Calculated properties

When MgSnSb (P2$_{1}$/m, No. 11) is calculated with r²SCAN+rVV10, the Fermi-level density of states is 0.24 per eV per atom.

When Ba$_{2}$Pd$_{6}$PtSi (C2/m, No. 12) is calculated with r2SCAN, the Fermi-level density of states is 0.26 per eV per atom.

When ScCo2Sn (Fm-3m) is calculated with r2SCAN, the Fermi-level density of states is 0.26 per eV per atom.

When Y5In2O (Pnma) is calculated with r2SCAN, the Fermi-level density of states is 0.51 per eV per atom.

When Mg2Ir (I4/mcm) is calculated with r2SCAN, the Fermi-level density of states is 0.43 per eV per atom.

We ran r2SCAN on ScRhIn2 (I4/mmm) and found that its Fermi-level density of states is 0.45 per eV per atom.

We ran r2SCAN on NiRhZn$_{3}$ (Cmcm, No. 63) and found that its Fermi-level density of states is 0.29 per eV per atom.

When LaMg2Sn2 (P4/mmm) is calculated with r2SCAN, the Fermi-level density of states is 0.38 per eV per atom.